Relaxed structures from a DFT study of Zn on Hf's site near the interface of amorphous HfO2 on amorphous InGaZnO4

They can include metastable forms and reference structures, such as a clean host or a free molecule. Learned potentials proposed many of the starting structures, and made any amorphous part.

A periodic cell (Ga20Hf39In20O160Zn21, charge +2), relaxed in r2SCAN:
260
Lattice="11 0 0 0 11 0 0 0 26.3517" pbc="T T T"
O 7.913 1.072 0.07
O 6.04 8.492 0.235
In 1.651 9.371 0.216
O 5.419 0.346 0.53
O 4.38 5.842 0.473
O 3.474 8.489 0.498
Ga 0.948 4.326 0.671
O 10.438 5.62 0.901
In 9.547 2.2 0.951
Zn 5.232 2.345 1.062
O 0.198 8.004 1.098
O 7.735 9.81 1.559
Zn 7.01 7.563 1.74
O 7.223 5.5 1.761
In 4.835 9.586 1.803
In 1.911 1.081 1.911
O 1.896 5.366 1.942
In 9.754 9.57 1.938
O 0.754 10.34 1.859
O 0.778 2.865 1.956
Zn 7.303 0.667 2.055
O 3.683 2.196 2.208
Ga 9.052 5.554 2.271
In 3.69 6.604 2.296
O 6.682 2.502 2.362
Ga 0.692 6.77 2.417
O 8.841 7.498 2.357
O 9.286 0.897 2.684
O 9.262 3.703 2.664
O 5.364 7.81 2.841
O 3.233 10.5 2.783
Zn 2.981 3.799 2.942
Zn 6.295 4.273 3.038
O 2.039 7.869 3.013
O 5.865 10.893 3.321
O 4.544 4.889 3.482
O 10.524 5.965 3.64
Ga 1.639 9.641 3.573
Zn 4.256 0.968 3.725
In 0.137 3.87 3.796
Zn 8.215 2.477 3.909
O 10.425 9.31 3.968
O 1.267 0.657 4.091
In 10.236 0.408 4.627
O 2.013 4.042 4.597
O 7.688 6.035 4.569
In 9.175 7.628 4.562
In 5.811 7.26 4.829
Ga 6.858 10.432 4.796
O 3.675 6.837 4.918
O 7.34 8.713 4.936
O 6.795 3.331 5.025
O 8.19 0.717 5.22
O 10.212 2.665 5.197
O 3.761 1.78 5.381
O 2.134 9.467 5.396
In 3.671 4.835 5.582
Ga 7.283 4.855 5.928
In 2.055 0.65 6.099
Zn 5.447 2.197 6.073
Ga 3.014 8.028 6.111
O 5.969 0.112 6.274
O 5.648 5.641 6.335
O 9.934 7.543 6.51
O 0.009 10.755 6.506
O 4.795 8.47 6.679
Zn 0.408 8.818 6.814
Ga 10.648 3.082 6.955
Ga 7.752 0.985 7.087
O 0.09 4.796 7.432
O 8.354 4.907 7.42
O 1.846 7.459 7.389
Ga 4.9 10.153 7.442
O 1.017 1.95 7.602
O 3.293 4.516 7.593
Ga 9.773 6.118 7.618
O 6.484 2.257 7.694
O 3.159 10.715 7.694
O 9.208 2.179 7.762
Zn 5.551 6.979 7.768
O 8.482 10.591 8.041
Zn 1.755 5.635 8.11
In 10.412 0.41 8.451
O 7.208 7.278 8.694
O 0.601 9.546 8.843
In 7.809 3.465 8.937
O 5.771 10.423 9.008
Zn 2.025 2.288 9.174
Ga 4.207 4.531 9.284
O 4.515 6.44 9.283
In 7.57 9.205 9.258
Ga 2.39 10.002 9.252
Zn 5.502 1.388 9.441
O 10.269 6.694 9.351
O 3.94 2.672 9.55
O 6.105 4.474 10.025
O 3.654 8.903 9.989
O 2.397 5.405 10.118
Ga 10.899 8.357 10.093
O 2.15 0.471 10.28
O 7.179 1.952 10.279
O 10.092 0.941 10.416
O 9.025 3.977 10.591
In 6.34 6.598 10.563
Ga 3.155 7.147 10.556
O 9.271 9.056 10.613
Ga 9.635 5.701 10.791
O 1.343 2.755 10.956
O 1.4 7.917 11.084
O 6.489 8.785 11.092
Ga 4.912 9.836 11.111
O 5.059 0.659 11.3
In 8.311 0.641 11.369
Zn 0.647 0.598 11.562
In 3.389 1.828 11.575
Ga 1.706 4.41 11.642
O 8.184 6.439 11.632
Zn 6.76 3.332 11.705
O -0.001 5.212 11.918
O 4.553 6.75 11.895
O 3.502 3.912 12.131
In 9.863 3.223 12.437
In 8.575 8.446 12.558
O 0.273 9.95 12.576
O 4.207 9.4 12.778
O 7.924 2.163 12.898
Ga 4.468 5.218 12.878
Ga 1.048 8.325 12.967
O 8.101 10.504 13.05
O 10.766 1.548 13.197
O 6.196 4.526 13.155
O 2.641 1 13.329
O 2.007 6.683 13.445
O 10.384 7.476 13.364
Zn 5.501 8.226 13.457
O 1.178 3.909 13.589
Zn 7.769 5.799 13.711
O 7.206 7.625 13.851
O 9.376 4.591 13.989
Zn 10.241 10.717 13.953
Hf 0.216 5.714 14.121
Zn 3.268 10.305 14.151
Hf 1.411 2.108 14.447
Hf 7.432 0.972 14.634
O 4.251 5.497 14.71
O 1.837 8.843 14.744
O 5.654 2.249 15.054
Hf 2.985 7.108 15.249
O 4.699 8.207 15.303
Hf 5.681 4.229 15.364
O 8.971 10.89 15.425
O 0.657 0.31 15.539
O 7.334 5.224 15.704
O 6.086 10.832 15.722
O 8.427 2.356 15.754
O 2.87 2.594 15.835
O 1.638 5.637 15.829
O 0.083 2.794 15.921
O 10.191 6.011 15.912
O 3.35 10.712 16.065
Hf 9.183 4.264 16.185
Hf 4.502 1.258 16.491
Hf 10.008 1.157 16.615
Hf 5.834 9.036 16.735
Hf 1.276 9.712 16.686
O 7.503 8.028 16.915
O 2.393 7.83 17.121
O 10.794 8.245 17.131
O 5.371 4.268 17.306
Hf 1.741 3.33 17.447
Hf 0.584 6.388 17.436
O 10.854 4.316 17.659
O 5.069 7.394 17.869
O 10.42 10.575 17.858
O 5.824 1.455 18.036
O 8.29 4.595 17.971
Hf 6.752 6.101 18.081
Hf 9.024 8.746 18.122
O 3.459 2.276 18.262
O 2.213 10.199 18.347
O 9.3 1.949 18.361
O 2.089 5.119 18.544
O 5.073 9.899 18.515
O 1.009 1.9 18.559
O 7.912 10.37 18.582
Hf 3.514 8.474 18.899
Hf 5.207 3.223 19.086
O 8.106 7.158 19.178
Hf 9.775 3.773 19.305
O 10.564 6.097 19.329
Hf 2.526 0.827 19.647
Hf 6.235 0.246 19.725
Hf 9.586 0.377 19.678
O 5.847 5.281 19.661
O 1.658 7.725 19.651
O 9.957 8.889 19.983
O 6.771 2.449 20.173
O 4.505 1.228 20.408
Hf 1.368 5.709 20.357
O 0.457 0.15 20.612
O 8.601 4.743 20.588
O 4.242 7.523 20.565
O 2.972 9.892 20.613
O 4.104 3.851 20.702
O 0.393 3.986 20.691
O 9.58 2.193 20.845
O 7.994 0.103 20.946
Hf 9.238 6.687 20.89
Hf 0.82 9.077 20.948
O 2.231 2.026 21.273
Hf 4.726 5.67 21.509
O 5.806 9.982 21.569
Hf 7.575 3.383 21.74
O 0.152 7.024 21.733
Hf 0.36 2.197 21.844
O 7.815 7.789 21.845
O 2.556 5.91 21.964
Hf 4.164 8.933 22.108
Hf 4.134 2.464 22.226
O 6.533 5.048 22.286
Hf 7.756 9.737 22.431
O 2.04 8.661 22.563
O 9.847 9.554 22.604
O 6.105 2.251 22.93
O 8.988 5.651 22.878
O 5.131 7.224 22.93
O 4.167 4.292 23.224
O 3.433 0.766 23.302
O 0.46 0.776 23.435
O 8.604 2.858 23.401
Hf 1.53 6.934 23.411
O 0.3 3.359 23.494
Hf 7.241 6.64 23.502
O 2.941 2.041 23.893
O 8.181 0.031 24.097
O 7.075 8.66 24.183
O 4.122 9.2 24.185
Hf 10.281 10.376 24.346
Hf 9.669 4.402 24.355
O 0.13 5.991 24.604
O 3.018 6.447 24.681
Hf 7.175 2.097 24.753
O 0.566 8.669 24.84
O 5.884 5.896 24.909
Hf 1.069 1.993 24.993
Zn 3.775 10.88 24.983
Hf 4.027 4.561 25.207
O 8.49 6.312 25.277
Hf 4.656 7.571 25.262
O 5.687 0.297 25.412
O 5.507 3.147 25.692
O 8.19 3.642 25.692
O 10.678 0.774 25.904
O 10.734 3.352 25.937
O 2.307 3.655 25.869
Hf 10.175 7.242 25.851
O 9.279 9.175 25.855
Hf 7.374 9.943 25.851
O 2.307 0.458 26.097
Zn 6.969 5.048 26.279

A periodic cell (Ga20Hf39In20O160Zn21, charge +1, net moment 1 μB), relaxed in r2SCAN:
260
Lattice="11 0 0 0 11 0 0 0 26.3517" pbc="T T T"
O 7.835 1.031 0.014
O 6.062 8.396 0.164
In 1.723 9.367 0.178
O 5.311 0.076 0.525
O 4.409 5.733 0.476
O 3.46 8.341 0.601
Ga 0.932 4.314 0.679
In 9.384 2.228 0.89
O 10.412 5.595 0.896
Zn 5.23 2.056 0.968
O 0.236 7.986 1.087
O 7.678 9.787 1.543
Zn 7.026 7.572 1.681
O 7.217 5.477 1.755
O 0.772 10.314 1.833
In 1.924 1.054 1.906
O 1.894 5.396 1.907
In 4.826 9.564 1.854
In 9.74 9.591 1.85
O 0.898 2.904 2.01
Zn 7.247 0.59 2.066
O 3.716 2.152 2.206
In 3.672 6.611 2.245
O 6.703 2.461 2.256
Ga 9.039 5.538 2.278
O 8.849 7.489 2.32
Ga 0.687 6.769 2.422
O 9.249 0.895 2.644
O 9.267 3.679 2.651
O 5.379 7.773 2.82
O 3.212 10.459 2.849
Zn 2.95 3.772 2.886
Zn 6.205 4.203 2.902
O 2.014 7.837 3.096
O 5.863 10.884 3.407
O 4.52 4.875 3.454
O 10.513 5.949 3.634
Ga 1.607 9.618 3.576
Zn 4.239 0.947 3.738
Zn 8.181 2.455 3.849
In 0.137 3.857 3.797
O 10.396 9.323 3.919
O 1.244 0.644 4.093
In 9.181 7.633 4.531
In 10.215 0.407 4.6
O 2.021 4.038 4.584
O 7.718 6.022 4.55
In 5.831 7.218 4.794
O 3.705 6.832 4.937
Ga 6.863 10.406 4.851
O 6.783 3.294 4.989
O 7.341 8.684 4.97
O 8.191 0.704 5.234
O 10.214 2.658 5.201
O 3.751 1.754 5.405
O 2.081 9.44 5.43
In 3.68 4.816 5.551
Ga 7.297 4.82 5.88
In 2.035 0.635 6.096
Zn 5.445 2.181 6.069
Ga 3.021 8.019 6.117
O 5.987 0.105 6.33
O 5.67 5.611 6.317
O 9.951 7.539 6.485
O 10.98 10.761 6.5
O 4.79 8.474 6.702
Zn 0.422 8.819 6.786
Ga 10.649 3.073 6.951
Ga 7.753 0.994 7.094
O 0.096 4.786 7.429
O 8.36 4.901 7.389
O 1.857 7.449 7.405
Ga 4.892 10.148 7.471
O 1.013 1.94 7.614
O 3.308 4.506 7.577
Ga 9.78 6.113 7.589
O 6.482 2.274 7.694
Zn 5.565 6.96 7.739
O 3.152 10.721 7.705
O 9.208 2.181 7.77
Zn 1.768 5.622 8.085
O 8.47 10.604 8.068
In 10.41 0.407 8.449
O 7.206 7.277 8.693
O 0.603 9.547 8.839
In 7.81 3.48 8.925
O 5.756 10.422 9.046
Zn 2.031 2.279 9.177
Ga 4.211 4.532 9.267
O 4.518 6.442 9.265
O 10.262 6.688 9.334
In 7.567 9.201 9.262
Ga 2.387 10.001 9.258
Zn 5.504 1.396 9.446
O 3.941 2.675 9.56
O 6.106 4.479 10.018
O 3.651 8.906 10.003
O 2.404 5.396 10.111
Ga 10.901 8.345 10.075
O 2.159 0.468 10.294
O 7.182 1.963 10.274
O 10.095 0.938 10.419
Ga 3.155 7.143 10.539
O 9.031 3.976 10.586
In 6.334 6.6 10.559
O 9.278 9.047 10.609
Ga 9.637 5.701 10.78
O 1.344 2.753 10.961
O 1.396 7.908 11.077
O 6.495 8.782 11.099
Ga 4.92 9.843 11.112
O 5.069 0.67 11.319
In 8.309 0.649 11.364
Zn 0.649 0.604 11.565
In 3.394 1.832 11.588
Ga 1.707 4.412 11.637
O 8.185 6.434 11.624
Zn 6.758 3.336 11.7
O 0.004 5.219 11.912
O 4.546 6.752 11.881
O 3.494 3.915 12.149
In 9.867 3.227 12.437
In 8.574 8.445 12.549
O 0.289 9.956 12.582
O 4.222 9.413 12.79
O 7.924 2.168 12.894
Ga 4.461 5.231 12.88
Ga 1.052 8.326 12.963
O 8.099 10.506 13.042
O 6.188 4.53 13.146
O 10.769 1.551 13.203
O 2.647 1.009 13.345
O 10.386 7.483 13.362
O 2.01 6.696 13.452
Zn 5.511 8.245 13.483
O 1.171 3.914 13.595
Zn 7.768 5.794 13.701
O 7.211 7.621 13.844
O 9.381 4.596 13.984
Zn 10.247 10.716 13.954
Hf 0.219 5.722 14.124
Zn 3.27 10.311 14.164
Hf 1.413 2.117 14.459
Hf 7.425 0.974 14.631
O 4.254 5.516 14.712
O 1.84 8.853 14.756
O 5.651 2.256 15.054
Hf 2.983 7.127 15.268
O 4.702 8.218 15.324
Hf 5.677 4.237 15.364
O 8.967 10.888 15.415
O 0.66 0.313 15.544
O 8.423 2.357 15.743
O 7.338 5.219 15.685
O 6.085 10.84 15.73
O 2.867 2.606 15.848
O 1.64 5.653 15.832
O 0.08 2.793 15.929
O 10.191 6.016 15.91
O 3.355 10.72 16.081
Hf 9.184 4.268 16.187
Hf 4.505 1.271 16.503
Hf 10.001 1.158 16.604
Hf 1.284 9.723 16.71
Hf 5.816 9.055 16.772
O 7.488 8.052 16.92
O 2.389 7.847 17.145
O 10.791 8.257 17.131
O 5.37 4.271 17.304
Hf 0.584 6.401 17.443
Hf 1.748 3.342 17.471
O 10.865 4.329 17.652
O 5.061 7.419 17.907
O 10.434 10.593 17.86
O 5.82 1.46 18.042
O 8.295 4.613 17.96
Hf 6.747 6.119 18.097
Hf 9.022 8.76 18.126
O 9.312 1.976 18.342
O 3.46 2.281 18.274
O 2.224 10.223 18.37
O 1.014 1.936 18.611
O 2.092 5.138 18.55
O 5.074 9.921 18.553
O 7.92 10.394 18.58
Hf 3.502 8.504 18.969
Hf 5.212 3.236 19.096
O 8.107 7.171 19.17
Hf 9.8 3.794 19.307
O 10.574 6.104 19.324
Hf 9.593 0.415 19.668
Hf 2.531 0.832 19.677
O 5.833 5.298 19.66
O 1.653 7.76 19.704
Hf 6.244 0.262 19.752
O 9.953 8.873 19.976
O 6.804 2.485 20.138
O 4.519 1.261 20.425
Hf 1.372 5.738 20.376
O 0.444 0.163 20.62
O 8.61 4.782 20.551
O 4.245 7.572 20.629
O 4.092 3.876 20.704
O 0.413 3.996 20.709
O 2.978 9.936 20.669
O 9.592 2.22 20.831
O 8.018 0.122 20.945
Hf 9.245 6.703 20.893
Hf 0.762 9.103 21.036
O 2.238 1.987 21.343
Hf 4.704 5.704 21.533
O 5.83 9.983 21.579
Hf 7.575 3.452 21.72
O 0.148 6.996 21.754
O 7.828 7.792 21.832
Hf 0.349 2.207 21.873
O 2.554 5.918 21.981
Hf 4.125 2.5 22.226
Hf 4.165 8.986 22.209
O 6.521 5.114 22.256
Hf 7.796 9.738 22.427
O 2.047 8.647 22.597
O 9.984 9.495 22.557
O 6.103 2.369 22.81
O 8.972 5.624 22.878
O 5.1 7.26 22.993
O 4.154 4.306 23.218
O 0.49 0.768 23.444
O 8.59 2.879 23.372
O 3.527 0.797 23.512
O 0.3 3.343 23.529
Hf 7.25 6.651 23.52
Hf 1.516 6.921 23.452
O 2.964 2.05 23.932
O 8.399 0.003 24.022
O 7.165 8.656 24.137
O 4.077 9.23 24.315
Hf 9.653 4.386 24.382
Hf 10.317 10.34 24.354
O 6.058 0.229 24.546
Hf 7.117 2.037 24.641
O 0.102 5.971 24.618
O 2.989 6.391 24.713
O 5.883 5.845 24.889
O 0.584 8.602 24.858
Hf 1.078 1.947 25.034
Zn 4.218 0.028 25.207
Hf 4.029 4.5 25.226
O 8.484 6.277 25.28
Hf 4.625 7.529 25.281
O 5.444 2.986 25.616
O 8.184 3.591 25.721
Hf 7.256 9.997 25.792
O 10.713 0.719 25.927
O 2.289 3.629 25.879
Hf 10.162 7.243 25.877
O 9.261 9.18 25.882
O 10.725 3.298 25.971
O 2.393 0.439 26.092
Zn 6.995 5.046 26.263

A periodic cell (Ga20Hf39In20O160Zn21), relaxed in r2SCAN:
260
Lattice="11 0 0 0 11 0 0 0 26.3517" pbc="T T T"
O 7.836 1.018 -0.001
O 6.05 8.395 0.163
In 1.7 9.367 0.183
O 5.365 0.084 0.49
O 4.41 5.766 0.492
O 3.438 8.345 0.622
Ga 0.974 4.279 0.661
In 9.534 2.148 0.84
Zn 5.226 2.022 0.935
O 10.449 5.59 0.885
O 0.226 7.976 1.079
O 7.679 9.766 1.539
O 7.223 5.447 1.684
Zn 7 7.518 1.651
In 4.837 9.595 1.817
In 1.912 1.041 1.94
O 1.904 5.355 1.914
In 9.726 9.556 1.863
O 0.751 10.291 1.865
Zn 7.24 0.593 2.027
O 0.834 2.858 1.984
O 3.709 2.15 2.203
Ga 9.041 5.504 2.226
In 3.651 6.644 2.237
O 6.647 2.446 2.303
O 8.828 7.451 2.311
Ga 0.665 6.726 2.391
O 9.254 0.882 2.621
O 9.262 3.655 2.614
Zn 6.18 4.22 2.824
O 5.37 7.785 2.81
Zn 2.985 3.781 2.881
O 3.213 10.443 2.862
O 1.978 7.801 3.099
O 5.87 10.872 3.405
O 4.535 4.899 3.464
O 10.499 5.919 3.622
Ga 1.607 9.592 3.569
Zn 4.259 0.947 3.726
Zn 8.135 2.456 3.786
In 0.129 3.833 3.775
O 10.357 9.301 3.936
O 1.232 0.635 4.1
O 7.689 5.989 4.536
In 9.158 7.596 4.516
In 10.2 0.397 4.587
O 2.022 4.015 4.566
In 5.811 7.188 4.771
Ga 6.86 10.378 4.843
O 3.686 6.823 4.948
O 6.803 3.245 5.036
O 7.321 8.651 4.985
O 8.187 0.673 5.23
O 10.224 2.644 5.196
O 3.75 1.733 5.405
O 2.06 9.421 5.428
In 3.667 4.804 5.553
Ga 7.282 4.796 5.878
In 2.026 0.624 6.089
Zn 5.448 2.159 6.064
Ga 3.006 8.009 6.129
O 5.986 0.081 6.33
O 5.655 5.592 6.319
O 9.935 7.516 6.476
O 10.968 10.753 6.498
O 4.769 8.462 6.717
Zn 0.397 8.809 6.766
Ga 10.644 3.062 6.942
Ga 7.747 0.979 7.08
O 0.082 4.773 7.439
O 8.342 4.894 7.393
O 1.834 7.443 7.412
Ga 4.882 10.138 7.471
O 1.007 1.93 7.613
O 3.289 4.501 7.581
Ga 9.765 6.1 7.59
O 6.468 2.242 7.711
Zn 5.558 6.947 7.733
O 3.14 10.71 7.702
O 9.199 2.172 7.762
Zn 1.751 5.617 8.092
O 8.457 10.599 8.079
In 10.402 0.399 8.444
O 7.196 7.268 8.693
O 0.587 9.539 8.839
In 7.803 3.463 8.923
O 5.738 10.407 9.054
Zn 2.021 2.274 9.174
Ga 4.2 4.525 9.266
O 4.511 6.434 9.268
O 10.249 6.679 9.335
In 7.555 9.191 9.264
Ga 2.37 9.992 9.253
Zn 5.501 1.39 9.442
O 3.931 2.67 9.558
O 6.097 4.467 10.014
O 3.634 8.895 9.998
O 2.393 5.392 10.115
Ga 10.888 8.338 10.075
O 2.15 0.46 10.29
O 7.177 1.955 10.284
O 10.094 0.931 10.416
Ga 3.145 7.135 10.544
O 9.022 3.965 10.587
In 6.326 6.586 10.558
O 9.263 9.036 10.611
Ga 9.628 5.69 10.783
O 1.338 2.75 10.958
O 1.382 7.9 11.077
O 6.476 8.767 11.098
Ga 4.908 9.841 11.096
O 5.057 0.667 11.314
In 8.311 0.64 11.365
Zn 0.645 0.604 11.571
In 3.383 1.83 11.582
Ga 1.7 4.407 11.645
O 8.175 6.424 11.625
Zn 6.749 3.327 11.704
O 10.995 5.209 11.914
O 4.539 6.738 11.889
O 3.487 3.91 12.149
In 9.86 3.221 12.445
In 8.563 8.435 12.556
O 0.272 9.947 12.574
O 4.203 9.41 12.772
O 7.918 2.158 12.896
Ga 4.457 5.216 12.895
Ga 1.041 8.319 12.964
O 8.08 10.495 13.035
O 10.766 1.549 13.207
O 6.178 4.512 13.151
O 2.629 1.011 13.335
O 2 6.682 13.444
O 10.375 7.474 13.362
Zn 5.488 8.222 13.448
O 1.167 3.905 13.603
Zn 7.749 5.777 13.71
O 7.191 7.61 13.84
O 9.379 4.59 13.987
Zn 10.247 10.712 13.959
Hf 0.211 5.715 14.13
Zn 3.255 10.309 14.148
Hf 1.415 2.112 14.482
Hf 7.411 0.975 14.629
O 4.242 5.502 14.723
O 1.828 8.843 14.742
O 5.633 2.251 15.091
Hf 2.968 7.127 15.265
O 4.696 8.195 15.299
Hf 5.658 4.229 15.41
O 8.947 10.88 15.405
O 0.644 0.308 15.53
O 8.412 2.354 15.735
O 7.335 5.194 15.671
O 6.066 10.829 15.709
O 1.633 5.657 15.831
O 2.865 2.59 15.877
O 0.072 2.786 15.942
O 10.185 6.011 15.914
O 3.307 10.717 16.056
Hf 9.181 4.263 16.198
Hf 4.51 1.228 16.541
Hf 9.985 1.15 16.593
Hf 5.82 9.029 16.735
Hf 1.303 9.739 16.723
O 7.505 8.042 16.923
O 2.401 7.859 17.144
O 10.797 8.261 17.126
O 5.376 4.31 17.347
Hf 0.587 6.409 17.448
Hf 1.756 3.342 17.503
O 10.878 4.338 17.658
O 10.459 10.603 17.85
O 5.084 7.443 17.933
O 5.853 1.512 18.038
O 8.3 4.632 17.963
Hf 6.747 6.129 18.14
Hf 9.035 8.762 18.127
O 9.325 1.99 18.323
O 3.479 2.27 18.302
O 5.024 10.004 18.394
O 2.224 10.247 18.387
O 7.95 10.415 18.546
O 2.105 5.152 18.556
O 1.03 1.967 18.669
Hf 3.53 8.532 19.003
Hf 5.217 3.247 19.152
O 8.112 7.192 19.192
Hf 9.816 3.806 19.315
O 10.589 6.131 19.324
Hf 6.284 0.244 19.692
Hf 9.625 0.431 19.666
Hf 2.582 0.838 19.703
O 5.827 5.319 19.699
O 1.661 7.798 19.704
O 9.96 8.89 19.972
O 6.834 2.554 20.161
Hf 1.387 5.773 20.381
O 4.581 1.262 20.469
O 8.628 4.816 20.545
O 0.478 0.168 20.615
O 4.22 7.559 20.647
O 0.435 4.027 20.704
O 3.059 9.973 20.67
O 9.647 2.229 20.791
O 4.11 3.871 20.773
O 8.039 0.175 20.928
Hf 9.255 6.738 20.911
Hf 0.761 9.123 21.056
O 5.926 9.713 21.093
O 2.286 1.97 21.383
Hf 4.685 5.719 21.557
Hf 7.575 3.529 21.736
O 0.164 7.03 21.762
Hf 0.385 2.216 21.851
O 7.848 7.798 21.871
O 2.553 5.915 22.001
Hf 4.275 9.083 22.236
Hf 4.135 2.456 22.346
O 6.509 5.165 22.288
Hf 7.688 9.783 22.377
O 9.989 9.536 22.54
O 2.108 8.671 22.564
O 6.155 2.442 22.882
O 8.984 5.613 22.878
O 5.101 7.341 23.025
O 5.83 10.742 23.068
O 8.691 2.87 23.305
O 4.134 4.276 23.262
O 0.514 0.771 23.405
O 0.423 3.361 23.491
Hf 1.556 6.968 23.454
Hf 7.282 6.674 23.558
O 8.364 0.072 24.016
O 3.196 1.686 23.979
O 7.219 8.667 24.172
Hf 9.756 4.37 24.344
Hf 10.285 10.381 24.321
O 3.966 9.286 24.363
O 5.905 0.212 24.476
Hf 7.264 2.022 24.589
O 0.129 5.996 24.595
O 2.997 6.392 24.724
O 0.583 8.627 24.841
O 5.886 5.881 24.897
Hf 1.266 1.92 24.954
Zn 4.004 0.159 25.119
Hf 4.085 4.497 25.26
O 8.506 6.271 25.29
Hf 4.596 7.564 25.28
O 5.577 3.076 25.676
O 8.288 3.555 25.654
Hf 7.253 9.982 25.81
O 10.759 0.758 25.873
O 10.825 3.296 25.906
O 2.377 3.595 25.911
Hf 10.17 7.255 25.85
O 9.267 9.206 25.882
O 2.341 0.427 26.197
Zn 6.993 4.927 26.203
